Computed values

Within GGA-PBEsol, the (11-20) hexagonal NbYN2 surface in P63/mmc (thickness t = 4.7 Å) is found to have a surface energy σ of 2.59 J m-2. Mn substituting for Cu in stannite SnZnCu2Se4 (on 1 of 8 sublattice sites) was studied in HSE06 (remark: doubtful: it includes the strain energy of another functional's geometry), where its substitutional energy equals -0.31 eV. cubic MnK2H6 in Fm-3m was studied in GGA-PBEsol, where its Poisson's ratio from the Hill-averaged bulk and shear moduli equals 0.266, its longitudinal sound velocity vl (polycrystalline) equals 4.017 km s⁻¹, its S-wave velocity of the polycrystalline material equals 2.267 km s⁻¹ and its Debye temperature from elastic constants equals 307.2 K. Within GGA-PBEsol, tetragonal Al2Ga2InN5 in I4mm is found to have a single-crystal elastic constant C13 of 157.5 GPa, a single-crystal elastic constant C33 of 271.9 GPa, a single-crystal elastic constant C44 of 188.1 GPa, a Poisson's ratio from the Hill-averaged bulk and shear moduli of 0.236, a longitudinal sound velocity vl (polycrystalline) of 7.825 km s⁻¹ and a S-wave velocity of the polycrystalline material of 4.600 km s⁻¹.